DFT results

(100) Ba2Ca2SbBiS surface (I4mm), 5.2 Å thick; mBEEF; calculated band gap: 1.37 eV
ScZrRuFe (F-43m), (110) surface, 8.9 Å film; HSE06; calculated band gap: 0.00 eV
Sc4RhPd2Ga (R-3m); HISS; calculated band gap: 0.00 eV
(001) Al2GeO5 surface (Cmcm), 4.7 Å thick; WC; calculated band gap: 2.36 eV
ScMnGe (P4/nmm), (100) surface, 9.5 Å film; HSE03; calculated band gap: 0.00 eV
Ni2AgIn2 (P-3m1), (0001) surface, 10.4 Å film; HISS; calculated band gap: 0.00 eV
MgBe3Ge4P8 (C2); HSE06; calculated band gap: 1.76 eV
SnGe2SeTe2 (Cm); LDA; calculated band gap: 0.17 eV